First-principles data

r²SCAN on HSE06 geometries predicts that a nearest-neighbor Ba$_{Hf}$–V$_{O}$ pair in m-HfO$_2$ (charge +1, spin 1/2, on the O site with 3 Hf at a mean 2.08 Å, about C1 symmetry, nucleus: Hf with 7 O at 2.02 to 2.32 Å, 4.81 Å from the atom with the most spin) (remark: this charge is never the stable one) has a site spin magnetisation (Voronoi-cell integration) of 0.000 electrons.
DD-PBE0 on HSE06 geometries gives a nearest-neighbor Cl$_{C}$–Ti$_{Si}$ pair in 4H-SiC in No. 186 (4H polytype, charge +1, spin 1, on the quasi-cubic site of C and the quasi-cubic site of Si, about Cs symmetry, nucleus: Si with 4 C at 1.89 to 1.90 Å and 1 Si at 2.62 Å, 5.75 Å from the atom with the most spin, mean of 2 alike) (remark: the ground state is unsure) a site spin magnetisation (Voronoi-cell integration) of 0.062 electrons.